Compound; Symmetry; Case; Functional; Remark; Surface energy per unit area [J/m2]
LiAsSe2; C2/m; (110) surface, 5.4 Å film; PBE+D4; doubtful: it includes the strain energy of another functional's geometry; 0.27
wurtzite SZn(11-20) slab; -; 3.8 Å thick; DFT-PBEsol; doubtful: it includes the strain energy of another functional's geometry; 0.39
Cu3Mn2(100) slab; No. 12; 3.7 Å thick; DFT-PBEsol; -; 1.94
gamma-CuTi(001) slab; No. 129; 17.8 Å thick; DFT-PBE; -; 2.51